Calculated properties

r²SCAN+rVV10 gives the Ge_{Ti} defect in hexagonal TiB2 (1 in 8) a density of states within about 0.4 eV of the Fermi level of 0.216 states/eV per atom. HSE03 gives Sc4PdNi3 [R-3m] a density of states within about 0.4 eV of the Fermi level of 0.557 states/eV per atom. r²SCAN+SOC predicts that hafnium arsenide (HfAs) [R3m, #160] has a density of states within about 0.4 eV of the Fermi level of 0.256 states/eV per atom. DFT (LDA) gives a neutral Ti vacancy (next to 1 Al, 1 Nb, 8 Ru and 4 Ti) in Ti3Nb2Ru6Al [Pmm2] (24-atom cell) (remark: doubtful: the average over energy may be far from the value at the Fermi level itself, and can even change the other way) a density of states within about 0.4 eV of the Fermi level of 0.393 states/eV per atom. DFT-r2SCAN gives the neutral V_{Hf} defect in intermetallic Hf2Pt9Bi [P4/mmm, #123] (24-atom cell) a density of states within about 0.4 eV of the Fermi level of 0.516 states/eV per atom. MN15-L predicts that LaZnSi [P63/mmc] has a density of states within about 0.4 eV of the Fermi level of 0.595 states/eV per atom. DFT-r2SCAN gives the In_{Sn} defect in tin telluride (SnTe3) [P4/mmm, #123] (1 in 8) a density of states within about 0.4 eV of the Fermi level of 0.485 states/eV per atom. DFT-HSE06 predicts that hafnium zirconium nitride (HfZr3N2) [P-3m1, #164] has a density of states within about 0.4 eV of the Fermi level of 0.546 states/eV per atom. DFT-HSE06 gives a neutral Cu vacancy (next to 12 Au) in Au8Cu3 [C2/m] (33-atom cell) a density of states within about 0.4 eV of the Fermi level of 0.238 states/eV per atom. DFT-HSE06 gives the Pd_{Cu} defect (site 1 of 2) in intermetallic Cu6InGa [P-6m2, #187] (1 in 36) a density of states within about 0.4 eV of the Fermi level of 0.237 states/eV per atom. DFT-r2SCAN predicts that the Nb_{W} defect (next to 8 V) in intermetallic V5W4 [P-3m1, #164] (1 in 16) has a density of states within about 0.4 eV of the Fermi level of 1.001 states/eV per atom. OFR2 gives TiTaW6 [P4/mmm] a density of states within about 0.4 eV of the Fermi level of 0.611 states/eV per atom. HSEsol gives Mo substituting for Ti (next to 4 Ga and 8 Ti) in Ti2Ga [Cmcm] (1 in 24) a density of states within about 0.4 eV of the Fermi level of 0.579 states/eV per atom. r²SCAN+rVV10 predicts that the neutral V_{Ga} defect in intermetallic Mg5Ga4Al4 [P-1, #2] (26-atom cell) has a density of states within about 0.4 eV of the Fermi level of 0.376 states/eV per atom. DFT-r2SCAN predicts that the Si_{Al} defect in intermetallic Ag4Zn2Al [Cmmm, #65] (1 in 4) (remark: doubtful) has a density of states within about 0.4 eV of the Fermi level of 0.251 states/eV per atom. DFT-r2SCAN gives the neutral Y_{Pd} defect (4-fold site) in intermetallic Y2Pd3CuGa4 [P-4m2, #115] (30-atom cell) a density of states within about 0.4 eV of the Fermi level of 0.506 states/eV per atom.